Computed values

formula	case	functional	remark	result
chlorine at the coincidence-lattice interface between Ru(0001) and the N-terminated (0001) face of WC-type TaN	area per solute 1.01 nm², supercell with 16:13 surface cells, rotation angle 13.9°, in-plane strains in TaN of 2.2% and 2.2%	PBEsol	not checked against measurements; an idealized interface, with no sites tried inside the TaN	segregation energy from a substitutional site in bulk Ru (negative if bound) (most stable site) -2.20 eV
Pd at the (10-11)[1-210] symmetric tilt grain boundary of hcp Ru	0.66 nm² per solute atom	r2SCAN	this method missed its lab check	segregation energy from a substitutional site in bulk Ru (negative if bound) (most stable site) -0.14 eV
In at the Ru(0001)/TiN(111) coincidence interface with Ti-terminated TiN	substitutional solute on the Ru sublattice at 1.2 Å from the interfacial plane, 1.01 nm² per solute, 16:13 supercell matching, rotation 13.9°, in-plane strain in TiN of 0.3% and 0.3%	r2SCAN	not checked against measurements; an idealized interface, with no sites tried inside the TiN	segregation energy from a substitutional site in bulk Ru (negative if bound) -0.46 eV
Pt at the coincidence-site interface formed by Ru(0001) and low (α) quartz SiO2(0001) with O termination	area per solute 0.82 nm², supercell with 13:4 surface cells, rotation angle 13.9°, in-plane strains in SiO2 of -0.9% and -0.9%	r2SCAN	not checked against measurements; an idealized interface, with no sites tried inside the SiO2	segregation energy from a substitutional site in bulk Ru (negative if bound) (most stable site) -0.26 eV